AlAs2B4Sb3 in Imm2, [001] axis strained by +2.25%, remaining dimensions unchanged
functional: PET-MAD-S 1.6 (machine-learned potential)
minimum optical phonon frequency ω_min at the Γ point (imaginary modes negative): 79.40 1/cm

rhombohedral CNi3, biaxial ε∥ = -1.2%, (0001) plane
functional: HSE
minimum optical phonon frequency ω_min at the Γ point (imaginary modes negative): 140.3 1/cm

AuI4Rb5 in I4/mmm
functional: PET-MAD-S 1.6+D3(BJ) (machine-learned potential)
minimum optical phonon frequency ω_min at the Γ point (imaginary modes negative): 13.28 1/cm

CaMgO2 in R-3m, biaxial ε∥ = -1.6%, (0001) plane
functional: GGA-PBEsol
minimum optical phonon frequency ω_min at the Γ point (imaginary modes negative): 216.1 1/cm
mean electronic dielectric constant ε∞: 3.680
long-wavelength index of refraction (isotropic average): 1.918
refractive index difference ne − no: 0.007